## glassy Ag21Te79
r²SCAN+rVV10 results
remark: a learned potential made the glass; this method failed its lab check; its conductivities tend to be low
AF thermal conductivity at 100 K: 0.166 W/m·K
AF thermal conductivity at 150 K: 0.173 W/m·K
AF thermal conductivity at 200 K: 0.175 W/m·K
AF thermal conductivity at 250 K: 0.176 W/m·K
AF thermal conductivity at 400 K: 0.177 W/m·K
AF thermal conductivity at 500 K: 0.178 W/m·K

## glassy Hf16.67Si16.67O66.67 (at.%), B at an interstitial site (B(i)), site-averaged
DFT-HSE06 results
remark: this method failed its lab check; a learned potential made the glass
triple donor level (+2/+3) above E_v: 4.13 eV
triple donor level (+2/+3) below E_c: 1.81 eV
double donor level (+1/+2) above E_v: 2.68 eV
double donor level (+1/+2) below E_c: 3.26 eV
transition level (+1/+3) above E_v: 3.41 eV
transition level (+1/+3) below E_c: 2.53 eV